one-shot HSE06 on r2SCAN+rVV10 orbitals and geometries run on a free-standing (100) film of 8 cation layers cut from cubic (Fm-3m) HfO2, bare, held to its symmetry (remark: not checked against measurements) finished: bulk energy of the parent phase with respect to monoclinic P21/c bulk = 238.1 meV per cation